DFT results

We ran r2SCAN on monoclinic Al2B2N4OZn [C2/m] and found that its total magnetic moment per atom is 0.00 Bohr magnetons per atom.